DFT results

CsBiNb2O7 (Pmc21) | HSE06 | electronic permittivity 4.17 | lowest optical vibration at Γ 35 cm⁻¹ | highest vibration at Γ, with the longitudinal shift 973 cm⁻¹
Sc2(CN2)3 (C2/m, no. 12) | r2SCAN | electronic permittivity 4.33
dolomite-type BaTi(BO3)2 (R-3, no. 148) | r2SCAN | electronic permittivity 3.82 | lowest optical vibration at Γ 89 cm⁻¹ | highest vibration at Γ, with the longitudinal shift 1404 cm⁻¹ | mean frequency of the polar vibrations 145 cm⁻¹
LiSrSb (Pnma, no. 62) | r2SCAN | electronic permittivity 8.54
wurtzite BeO (P63mc, no. 186) | r2SCAN | electronic permittivity 2.95 | lowest optical vibration 340 cm⁻¹ | highest vibration at Γ, with the longitudinal shift 1112 cm⁻¹ | polar coupling factor 1/ε∞ − 1/ε0 0.195 [expt.: electronic permittivity 3 (optical dielectric constant)]
NdSBr (P21/c) | r2SCAN | electronic permittivity 5.01
Li2CdF4 (Cmmm, no. 65) | r2SCAN | electronic permittivity 2.13 | lowest optical vibration at Γ 74 cm⁻¹ | highest vibration at Γ, with the longitudinal shift 618 cm⁻¹
CsTlO2 (C2/c, no. 15) | r2SCAN | electronic permittivity 3.56 | lowest optical vibration at Γ 56 cm⁻¹ | highest vibration at Γ, with the longitudinal shift 628 cm⁻¹